Simulation summary

With GGA-PBEsol, we obtain for the (110) GaScMg surface (#216) (9.0 Å slab) an electron affinity χ of 3.83 eV.
Calculations on a neutral Ni-on-Y antisite in YNiCuZn (R3m) (32-atom cell) with TM yield a mean density of states in a window of roughly ±0.4 eV centred on EF of 0.605 states/eV per atom.